Calculated properties

## ZrVS4 [#7]
OFR2 results
net magnetization: 0.2 μB/atom

## Cd4MnS4Se(100) surface [#82], 4.6 Å film
PBEsol results
net magnetization: 0.5 μB/atom

## NiSnO3(0001) surface [#148], 9.2 Å film
PBEsol results
net magnetization: 0.4 μB/atom

## Fe5Ag3PtNi [#25]
r²SCAN results
net magnetization: 1.6 μB/atom

## Mn8N(111) surface [#225], 16.5 Å film
BEEF-vdW results
remark: doubtful
net magnetization: 0.2 μB/atom

## VIn3O6 [#146]
r²SCAN results
net magnetization: 0.2 μB/atom

## Mn3Cu4Ge2, (10-10) film, about 12 Å thick (on the ordered crystal's own axes), with Ni for the outermost Cu
PBEsol results
net magnetization: 1.1 μB/atom

## Rb2TiF5 [#71]
LDA results
net magnetization: 0.1 μB/atom

## VTaO4 [P21/c], (001) surface, 10.0 Å film
r²SCAN+D3(BJ) results
net magnetization: 0.3 μB/atom

## Ba2NiF6, (0001) film, about 9 Å thick (on the ordered crystal's own axes)
r²SCAN results
net magnetization: 0.2 μB/atom

## Ir2Ni10Cu3Au [#47]
r²SCAN results
remark: doubtful
net magnetization: 0.5 μB/atom

## Ti3IrCo2(10-10) surface [#164], 11.0 Å film
vdW-DF-cx results
net magnetization: 0.1 μB/atom